Computed values

Compound; Case; Functional; Remark; Optical permittivity along a; Optical permittivity along b; Optical permittivity along c
perovskite (BaZrO3)_8 cell with Al occupying 1 and Ta occupying 1 of the Zr positions; lowest arrangement found, stress-free, space group P4/m, pseudocubic axes a ≤ b ≤ c; DFT-LDA; "the same calculation in PBEsol on the r2SCAN+rVV10 structure missed its lab check; its symmetry isn't settled"; 4.92; 4.92; 4.93
rutile-type TiO2 with 4 substitutional Sb and 1 vacancy, both on the Ti sublattice, per 16 formula units; lowest arrangement found, stress-free, space group C2/m, the ideal rutile cell's axes a ≤ b; DFT-LDA; "the same calculation in PBEsol on the r2SCAN+rVV10 structure missed its lab check; the rutile cell can't hold a distortion that may lower it"; 5.79; 5.85; 6.89
rocksalt SrO with 8 Sr replaced by Ba in a supercell of 16 formula units; one quasi-random cell, stress-free, space group P1, pseudocubic axes a ≤ b ≤ c; PBEsol on r2SCAN+rVV10 geometries; this method missed its lab check; 4.10; 4.10; 4.10
(Nb, Li)-codoped rock-salt MgO (2 Nb and 6 Li replacing Mg, 16 formula units); lowest arrangement found, stress-free, space group Fmmm, pseudocubic axes a ≤ b ≤ c; DFT-LDA; the same calculation in PBEsol on the r2SCAN+rVV10 structure missed its lab check; 3.69; 3.64; 3.64
rock-salt MgO:Hf with 2 Hf substituting for Mg and 2 Mg vacancies, 16 formula units; lowest arrangement found, stress-free, space group C2/m, pseudocubic axes a ≤ b ≤ c; PBEsol on r2SCAN+rVV10 geometries; this method missed its lab check; 3.46; 3.45; 3.45
rutile TiO2 codoped with 1 Sb_Ti and 1 N_O per 16 f.u.; lowest arrangement found, stress-free, space group Fmm2, the ideal rutile cell's axes a ≤ b; PBEsol on r2SCAN+rVV10 geometries; this method missed its lab check; 7.16; 7.16; 8.67
perovskite SrHfO3 with 1 La for Sr and 1 Li for Sr in 8 formula units; lowest arrangement found, stress-free, space group Pm, pseudocubic axes a ≤ b ≤ c; DFT-LDA; the same calculation in PBEsol on the r2SCAN+rVV10 structure missed its lab check; 4.50; 4.46; 4.47
perovskite BaZrO3 with 2 N substituting for O and 1 O vacancy per 8 formula units; lowest arrangement found, stress-free, space group Pm, pseudocubic axes a ≤ b ≤ c; PBEsol on r2SCAN+rVV10 geometries; this method missed its lab check; 5.08; 5.28; 5.23
(Zr, Li)-codoped rock-salt MgO (1 Zr and 2 Li replacing Mg, 16 formula units); lowest arrangement found, stress-free, space group Cm, pseudocubic axes a ≤ b ≤ c; GGA-PBEsol; the same calculation in PBEsol on the r2SCAN+rVV10 structure missed its lab check; 3.37; 3.36; 3.37
rocksalt ZnO with 1 Zn replaced by Be in a supercell of 16 formula units; stress-free, space group R3m, pseudocubic axes a ≤ b ≤ c; DFT-LDA; the same calculation in PBEsol on the r2SCAN+rVV10 structure missed its lab check; 5.07; 5.07; 5.07
perovskite SrZrO3 with 1 Zr substituting for Sr and 1 Sr vacancy per 8 formula units; lowest arrangement found, stress-free, space group Pmm2, pseudocubic axes a ≤ b ≤ c; DFT-LDA; the same calculation in PBEsol on the r2SCAN+rVV10 structure missed its lab check; 4.74; 4.63; 4.66
perovskite BaTiO3 with 1 Mg for Ti and 1 W for Ti in 8 formula units; lowest arrangement found, stress-free, space group Cm, pseudocubic axes a ≤ b ≤ c; PBEsol on r2SCAN+rVV10 geometries; this method missed its lab check; 5.69; 5.69; 5.59
perovskite SrZrO3 with 2 Y substituting for Sr and 1 Sr vacancy per 8 formula units; lowest arrangement found, stress-free, space group Pm, pseudocubic axes a ≤ b ≤ c; PBEsol on r2SCAN+rVV10 geometries; this method missed its lab check; 4.61; 4.66; 4.75
Nd/Ta co-substituted rutile TiO2 (1 Nd and 1 Ta per 16 f.u., each replacing one Ti); lowest arrangement found, stress-free, space group Cm, the ideal rutile cell's axes a ≤ b; DFT-LDA; "the same calculation in PBEsol on the r2SCAN+rVV10 structure missed its lab check; the rutile cell is partly reconstructed; the rutile cell can't hold a distortion that may lower it"; 7.06; 7.06; 8.17
Sc-substituted perovskite CaTiO3 (1 Sc_Ti + 1 H_i per 8 f.u.); lowest arrangement found, stress-free, space group P1, pseudocubic axes a ≤ b ≤ c; PBEsol on r2SCAN+rVV10 geometries; this method missed its lab check; 5.83; 5.57; 5.64
perovskite CaTiO3 with 1 In for Ti and 1 Nb for Ti in 8 formula units; lowest arrangement found, stress-free, space group P1, pseudocubic axes a ≤ b ≤ c; GGA-PBEsol; the same calculation in PBEsol on the r2SCAN+rVV10 structure missed its lab check; 5.72; 5.67; 5.62